First-principles data

ordered TiMo4Ge1.5Si1.5 (space group P1, triclinic), neutral Ti antisite on the Ge site (TiGe) (next to 2 Ge and 8 Mo), 32 atoms per supercell, pure elements as reference
functional: r²SCAN+SOC
remark: doubtful: it includes the strain energy of another functional's geometry
ΔEf: 0.71 eV